| formula | symmetry | case | method | energy relative to the unstrained cell [meV/atom] | shear stress [GPa] |
|---|---|---|---|---|---|
| cubic TiSiO4 | F-43m, no. 216 | +2.4% shear, axes [110] and [001] | PBE | 1.269 | 0.829 |